Calculated properties

cleavage of the Ga–As bond by aqueous OH⁻ in the Ga(OH)2(H2O)-AsH2 cluster model of GaAs, no further explicit waters, etchant at 1 mol/L, hydrolysis / r²SCAN-D4/SMD//B3LYP-D4 (remark: this method missed its lab check; includes the metal's uptake of water; the metal may hold too few waters; with so few waters the separated reactants lie too high, so the etchant seems too reactive) / ΔGRC relative to isolated reactants (T = 25 °C): -97.0 kJ mol⁻¹ / G_rel of the first TS (Ga-O forming, Ga-As breaking) at 25 °C, referenced to the free reactants: -7.8 kJ mol⁻¹ / Gibbs energy of the intermediate relative to the separated reactants (with the bond broken and no new group other than water on the metal, 25 °C): -30.6 kJ/mol / G_rel of the product complex (25 °C, reference: infinitely separated reactants): -94.2 kJ mol⁻¹
Ge-O bond breaking by H2O in the water-solvated Ge(OGeH3)(OH)2-OGeH3 cluster model of GeO2, 3 further explicit waters, in pure water, associative path / PBE0-D3(BJ)/SMD//B3LYP-D4 (remark: this method missed its lab check) / ΔGRC relative to isolated reactants (T = 25 °C): 8.9 kJ mol⁻¹ / G_rel of the 1st intermediate (adduct, T = 25 °C, referenced to separated reactants): 34.9 kJ mol⁻¹ / ΔG(separated reactants → adduct Int2) at 25 °C: 61.0 kJ mol⁻¹ / G_rel of the 3rd intermediate (adduct, T = 25 °C, zero at isolated reactants): 38.9 kJ mol⁻¹ / fourth transition-state free energy with respect to infinitely separated reactants (germanium–oxygen bond cleavage, 25 °C): 40.2 kJ mol⁻¹ / G_rel of the product complex (25 °C, reference: infinitely separated reactants): 12.4 kJ mol⁻¹
NH3 attack on Si(OH)3-OH in water with cleavage of the Si-O bond, 3 further explicit waters, etchant at 1 mol/L, associative path / DLPNO-CCSD(T)/CBS//B3LYP-D4 plus ωB97M-V/SMD solvation (remark: this method missed its lab check) / ΔGRC relative to isolated reactants (T = 25 °C): 15.0 kJ mol⁻¹ / Gibbs energy of activation Δ‡G for TS1 measured from the isolated reactants (formation of the Si-N bond, 25 °C): 58.1 kJ mol⁻¹ / G_rel of the 1st intermediate (adduct, T = 25 °C, referenced to separated reactants): 43.4 kJ mol⁻¹ / ΔG(separated reactants → adduct Int2) at 25 °C: 118.8 kJ mol⁻¹ / G_rel of the product complex (25 °C, reference: infinitely separated reactants): 45.7 kJ mol⁻¹
Si–N bond cleavage in Si(OSiH3)(NH2)2-NHSiH3 (silicon oxynitride cluster model) via acid hydrolysis with H3O⁺ in water, 3 further explicit waters, etchant at 1 mol/L, associative path / LC-ωPBE-D3(BJ)/SMD//B3LYP-D4 (remark: this method missed its lab check) / ΔGRC relative to isolated reactants (T = 25 °C): -7.0 kJ mol⁻¹ / Gibbs energy of activation Δ‡G for TS1 measured from the isolated reactants (formation of the Si-O bond, 25 °C): 8.7 kJ mol⁻¹ / G_rel of the 1st intermediate (adduct, T = 25 °C, referenced to separated reactants): -16.7 kJ mol⁻¹ / ΔG(separated reactants → adduct Int2) at 25 °C: -5.6 kJ mol⁻¹ / G_rel of the 3rd intermediate (adduct, T = 25 °C, zero at isolated reactants): -61.6 kJ mol⁻¹ / relative Gibbs energy of TS4 (Si-O bond forming, 25 °C, separated reactants = 0): -24.0 kJ mol⁻¹
aqueous-phase Si–H scission of SiF3-H by the OH⁻ ion, 3 further explicit waters, etchant at 1 mol/L, associative path / ωB97M-V/SMD//B3LYP-D4 (remark: this method missed its lab check) / ΔGRC relative to isolated reactants (T = 25 °C): 31.5 kJ mol⁻¹ / Gibbs energy of the addition intermediate at 25 °C measured from the isolated reactants: -75.3 kJ mol⁻¹ / Gibbs energy of the second transition state relative to the separated reactants (Si-O forms, Si-H breaks and 3 H transfers, 25 °C): 22.4 kJ/mol / G_rel of the product complex (25 °C, reference: infinitely separated reactants): -164.4 kJ mol⁻¹
the aqueous cleavage of the Si-Cl bond of SiCl2(OH)-Cl by F⁻, 3 further explicit waters, etchant at 1 mol/L, associative path / DLPNO-CCSD(T)/CBS//B3LYP-D4 plus ωB97M-V/SMD solvation (remark: this method missed its lab check) / ΔGRC relative to isolated reactants (T = 25 °C): 7.4 kJ mol⁻¹ / Gibbs energy of activation Δ‡G for TS1 measured from the isolated reactants (formation of the Si-F bond, 25 °C): 39.8 kJ mol⁻¹ / Gibbs energy of the addition intermediate at 25 °C measured from the isolated reactants: -32.1 kJ mol⁻¹ / Gibbs free energy of TS2 (Si–Cl bond cleavage) relative to the separated reactants at 25 °C: -27.7 kJ mol⁻¹ / G_rel of the product complex (25 °C, reference: infinitely separated reactants): -56.4 kJ mol⁻¹
splitting of the B–O bond of B(OH)2-OSi(OH)3 (a molecular model of borosilicate glass) on reaction with H3PO4 in water, 3 further explicit waters, etchant at 1 mol/L, associative path / ωB97M-V/C-PCM//B3LYP-D4 (remark: this method missed its lab check) / ΔGRC relative to isolated reactants (T = 25 °C): 13.1 kJ mol⁻¹ / Gibbs energy of activation Δ‡G for TS1 measured from the isolated reactants (formation of the B-O bond, 25 °C): 26.8 kJ mol⁻¹ / Gibbs energy of the addition intermediate at 25 °C measured from the isolated reactants: 27.7 kJ mol⁻¹ / G(TS2) − G(separated reactants) for B–O bond breaking with H transfer at 25 °C: 47.0 kJ mol⁻¹ / G_rel of the product complex (25 °C, reference: infinitely separated reactants): 24.0 kJ mol⁻¹
aqueous oxidation of the Si-Si bond of Si(OH)-Si at a corner of a ten-atom cage cut from silicon and capped with H, as on a (111) face (a cluster model of silicon) by H2O2, 3 further explicit waters, etchant at 1 mol/L, multistep oxidation / r²SCAN-D4/SMD//B3LYP-D4 (remark: this method missed its lab check) / ΔGRC relative to isolated reactants (T = 25 °C): 14.1 kJ mol⁻¹ / G_rel of the 1st intermediate (adduct, T = 25 °C, referenced to separated reactants): 66.5 kJ mol⁻¹ / G_rel of the 2nd TS (H transfer, 25 °C, reference: reactants at infinite separation): 73.8 kJ mol⁻¹ / ΔG(separated reactants → adduct Int2) at 25 °C: 64.8 kJ mol⁻¹ / Gibbs energy of the third transition state relative to the separated reactants (Si-O forms, Si-Si breaks, O-O breaks and 2 H transfers, 25 °C): 62.2 kJ/mol / G_rel of the product complex (25 °C, reference: infinitely separated reactants): -476.9 kJ mol⁻¹
hydrolysis of the Si–C bond in Si(OH)3-C(SiH3)3 (a cluster model of SiC or SiCO) by water in aqueous solution, 3 further explicit waters, in pure water, direct path with no adduct / PBE0-D3(BJ)/SMD//B3LYP-D4 (remark: this method missed its lab check) / ΔGRC relative to isolated reactants (T = 25 °C): 3.9 kJ mol⁻¹ / Gibbs energy of the transition state relative to the separated reactants (Si-O forms, Si-C breaks and 4 H transfers, 25 °C): 117.8 kJ/mol / G_rel of the product complex (25 °C, reference: infinitely separated reactants): -54.0 kJ mol⁻¹
cleavage of the Si–O bond by aqueous H2F3⁻ in the Si(OH)F2-OSiH3 cluster model of SiO2, 3 further explicit waters, etchant at 1 mol/L, associative path / LC-ωPBE-D3(BJ)/SMD//B3LYP-D4 (remark: this method missed its lab check) / ΔGRC relative to isolated reactants (T = 25 °C): 25.1 kJ mol⁻¹ / ΔG‡(TS1) relative to separated reactants (Si–F formation + 2 H transfers, 25 °C): 32.1 kJ mol⁻¹ / G_rel of the 1st intermediate (adduct, T = 25 °C, referenced to separated reactants): 4.4 kJ mol⁻¹ / G_rel of the 2nd TS (H transfer, 25 °C, reference: reactants at infinite separation): 8.4 kJ mol⁻¹ / ΔG(separated reactants → adduct Int2) at 25 °C: 9.0 kJ mol⁻¹ / ΔG(25 °C) for separated reactants → TS3 (H transfer accompanying Si–F formation): 25.1 kJ mol⁻¹
rupture of the silicon–oxygen bond of Si(OH)3–OB(OH)2, a molecular model of borosilicate glass, through H3O⁺-mediated acid hydrolysis in water, 3 further explicit waters, etchant at 1 mol/L, associative path / LC-ωPBE-D3(BJ)/SMD//B3LYP-D4 (remark: this method missed its lab check; probably too high, as the hydronium must stay beside the bond) / ΔGRC relative to isolated reactants (T = 25 °C): 34.1 kJ mol⁻¹ / activation free energy ΔG‡ from the isolated reactants to TS1 at 25 °C (H transfer with formation of the Si-O bond): 85.7 kJ mol⁻¹ / Gibbs energy of the addition intermediate at 25 °C measured from the isolated reactants: 69.1 kJ mol⁻¹ / G(TS2) − G(separated reactants) for Si–O bond breaking with H transfer at 25 °C: 85.4 kJ mol⁻¹ / G_rel of the product complex (25 °C, reference: infinitely separated reactants): 39.4 kJ mol⁻¹
wet-chemical oxidation of the Si-H bond in a Si(SiH3)F2-H cluster representing silicon by aqueous HO2⁻, 3 further explicit waters, etchant at 1 mol/L, multistep oxidation / DLPNO-CCSD(T)/CBS//B3LYP-D4 plus ωB97M-V/SMD solvation (remark: this method missed its lab check) / ΔGRC relative to isolated reactants (T = 25 °C): 25.0 kJ mol⁻¹ / Gibbs energy of the addition intermediate at 25 °C measured from the isolated reactants: -46.0 kJ mol⁻¹ / Gibbs free energy change from the separate reactants to transition state 2 (O–H bond formation, Si–H and O–O bond rupture, H transfer) at 25 °C: 6.5 kJ mol⁻¹ / G_rel of the product complex (25 °C, reference: infinitely separated reactants): -508.5 kJ mol⁻¹
aqueous cleavage of the Si-O bond of SiH2(SiH3)-OH (a cluster model of silicon) by F⁻, 3 further explicit waters, etchant at 1 mol/L, associative path / LC-ωPBE-D3(BJ)/SMD//B3LYP-D4 (remark: this method missed its lab check) / ΔGRC relative to isolated reactants (T = 25 °C): 22.1 kJ mol⁻¹ / Gibbs energy of the addition intermediate at 25 °C measured from the isolated reactants: 37.8 kJ mol⁻¹ / G_rel of the product complex (25 °C, reference: infinitely separated reactants): 39.0 kJ mol⁻¹
aqueous cleavage of the Si-N bond of Si(NH2)2F-NHSiH3 (a cluster model of silicon nitride) by water (helped by NH4⁺), 3 further explicit waters, etchant at 1 mol/L, associative path / r²SCAN-D4/SMD//B3LYP-D4 (remark: this method missed its lab check) / ΔGRC relative to isolated reactants (T = 25 °C): 20.3 kJ mol⁻¹ / Gibbs energy of activation Δ‡G for TS1 measured from the isolated reactants (formation of the Si-O bond, 25 °C): 39.5 kJ mol⁻¹ / G_rel of the 1st intermediate (adduct, T = 25 °C, referenced to separated reactants): 25.4 kJ mol⁻¹ / G_rel of the 2nd TS (H transfer, 25 °C, reference: reactants at infinite separation): 28.7 kJ mol⁻¹ / ΔG(separated reactants → adduct Int2) at 25 °C: 23.4 kJ mol⁻¹ / Gibbs energy ΔG of transition state 3 (involving 2 hydrogen transfers) at 25 °C referenced to the reactants at infinite separation: 19.1 kJ mol⁻¹
wet chemical oxidation of the Ga-As bond in GaAs (cluster model GaCl2(H2O)-AsH2) by aqueous H2O2, 3 further explicit waters, etchant at 1 mol/L, multistep oxidation / PBE0-D3(BJ)/SMD//B3LYP-D4 (remark: this method missed its lab check; includes the metal's uptake of water; the metal may hold too few waters) / ΔGRC relative to isolated reactants (T = 25 °C): 3.4 kJ mol⁻¹ / Gibbs energy of the first transition state relative to the separated reactants (As-O forms, O-O breaks and 3 H transfers, 25 °C): 76.1 kJ/mol / Gibbs energy of the intermediate relative to the separated reactants (with the bond whole and no new group other than water on the metal after the oxidant has split, 25 °C): -273.8 kJ/mol / G_rel of the product complex (25 °C, reference: infinitely separated reactants): -302.2 kJ mol⁻¹
aqueous cleavage of the Si-Sb bond of SiH2(OH)-SbH2 (a cluster model of antimony-doped silicon) by OH⁻, 3 further explicit waters, etchant at 1 mol/L, associative path / ωB97M-V/SMD//B3LYP-D4 (remark: this method missed its lab check) / ΔGRC relative to isolated reactants (T = 25 °C): -11.3 kJ mol⁻¹ / Gibbs energy of activation Δ‡G for TS1 measured from the isolated reactants (formation of the Si-O bond, 25 °C): 40.8 kJ mol⁻¹ / G_rel of the 1st intermediate (adduct, T = 25 °C, referenced to separated reactants): -3.8 kJ mol⁻¹ / ΔG of the second intermediate vs. separated reactants (bond broken, new group bound to the center, 25 °C): -54.1 kJ mol⁻¹ / free energy of the H-transfer transition state TS3 relative to the isolated reactants at 25 °C: -19.2 kJ mol⁻¹ / G_rel of the product complex (25 °C, reference: infinitely separated reactants): -81.3 kJ mol⁻¹